Computed values

r²SCAN+rVV10 gives trigonal TiSn2As4 in P3m1 an atomic volume of 21.8 A^3/atom. DFT (r2SCAN) predicts that orthorhombic Li5CaF7 in Cmcm has a shear modulus G of 47 GPa and an E-modulus of 115 GPa. DFT (r2SCAN) gives K2NaAlH6 in Fm-3m a total magnetic moment per atom of 0.00 μB/atom. hybrid DFT (HSE06) predicts that orthorhombic SrMnO2 in Cmc2_1 has a calculated band gap E_g of 2.82 eV. r²SCAN+U gives rhombohedral KMoO2 in R-3m a mass per unit volume of 5.03 g/cm³ and a decomposition energy ΔE_d (compound minus competing phases) of 5 meV atom⁻¹. r²SCAN+rVV10 predicts that AgIn2AsTe2 in I-4m2 has a shear modulus G of 17 GPa and an E-modulus of 45 GPa. a learned potential, on a structure that the potential relaxed and DFT didn't gives tetragonal YRuSb2 in P4/nmm an equilibrium volume V_0 from ML force field relaxation only (no DFT relaxation) of 22.31 A^3/atom, a MLFF formation energy E_form of the MLFF-optimised structure without DFT re-optimisation of -0.739 eV per atom and a MLIP energy above competing phases (MLIP-relaxed structure, no DFT relaxation) of 64 meV atom⁻¹. r²SCAN+U gives Fe3GaO4F4 in P1 a mass per unit volume of 4.83 g/cm³ and a decomposition energy ΔE_d (compound minus competing phases) of 27 meV atom⁻¹. r²SCAN+rVV10 predicts that monoclinic YC in P2_1/c has a calculated band gap E_g of 0.00 eV. DFT (r2SCAN) predicts that orthorhombic LiZnMoO4F in Pnnm (ISPIN = 1) has a mass per unit volume of 3.78 g/cm³ and an energy of cohesion of 4.85 eV per atom. DFT (r2SCAN) gives tetragonal CrCoIrPdPtZn3 in P4/nmm (remark: the magnetic order is undecided) a total magnetic moment per atom of 0.34 μB/atom. DFT (r2SCAN) predicts that orthorhombic GaAsSe in Pnma has an atomic volume of 26.0 A^3/atom. DFT (r2SCAN) gives NiPt5Sb in P4/mmm an E_form of -0.18 eV per atom. DFT (r2SCAN) gives tetragonal V7O8 in I-42m a largest atom-resolved magnetic moment of 1.93 Bohr magnetons, a saturation magnetization of 0.00 T, a magnitude of the spin polarization at the Fermi level of 0.00 % and an energy gain of the FM state over the most stable alternative spin configuration of -323 meV per magnetic atom. hybrid DFT (HSE06) predicts that tetragonal BeMoO4 in I-4 has a calculated min. direct gap of 5.69 eV. DFT (r2SCAN) predicts that trigonal Ba2Sr3Ga3Pa3TiO18 in P3 has a mass per unit volume of 6.95 g/cm³, a decomposition energy ΔE_d (compound minus competing phases) of 127 meV atom⁻¹ and an energy of cohesion of 6.20 eV per atom. r²SCAN+rVV10 gives monoclinic Cd4TlBiAs4 in P2/m an E_form of -0.09 eV per atom. r²SCAN+rVV10 predicts that tetragonal NiCoSnS4 in P4_122 has a total magnetic moment per atom of 0.14 μB/atom. the learned potential PET-MAD, at its own relaxed structure and not DFT's gives MoIrAl3 in R-3m a mean atomic volume of the MLFF-optimized structure of 15.23 A^3/atom, an E_f (MLIP energies, MLIP-relaxed geometries) of -0.556 eV per atom and a MLIP energy above competing phases (MLIP-relaxed structures) of 95 meV atom⁻¹. r²SCAN+U predicts that Li2CoO2 in P42/nmc has a largest atom-resolved magnetic moment of 2.41 Bohr magnetons, a saturation magnetization of 0.00 T and an energy gain of the FM state over the most stable alternative spin configuration of -66 meV per magnetic atom. r²SCAN+rVV10 predicts that the monoclinic Ti2CrCoAs2(10-1) surface in P2_1/m has a work function Φ of 3.97 eV. DFT (r2SCAN) gives tetragonal BaMgSbF in P4/nmm an atomic volume of 26.1 A^3/atom. r²SCAN+U predicts that V3O5F in Pmn21 has an E_form of -2.61 eV per atom. r²SCAN+U gives monoclinic Mg3Ti3O8 in C2/c an atomic volume of 10.9 A^3/atom.